First-principles data

* vitreous ZrO2, one triplet O2 molecule, at one supercell's bottleneck, with a closest O–Zr contact of 2.12 Å and its centre 1.53 Å from the nearest atom of the empty host: r²SCAN on r²SCAN+rVV10 geometries (remark: not checked against measurements; a learned potential made the glass; bonds of the glass change; the search can miss sites where the gas takes an electron or reacts; for the intact gas, which may also react with the glass; the gas reacts beyond the saddle; a lower path may be missing) barrier to permeation (highest point of the easiest path through the glass, relative to the free gas) 4.54 eV
* amorphous SiOₓ with x = 1.75 (modelled as Si40O70), one N2 molecule, at one cell's bottleneck, in a ring of 8 Si and 8 O atoms, centred 2.34 Å from the nearest atom of the undisturbed glass, closest contact N to O 2.64 Å: PBE0-D3(BJ) on r²SCAN+rVV10 geometries (remark: not checked against measurements; the glass is a bond-switching model) barrier to permeation (highest point of the easiest path through the glass, relative to the free gas) 0.34 eV, barrier to diffusion (highest point of the easiest path through the glass, relative to the lowest site) 0.66 eV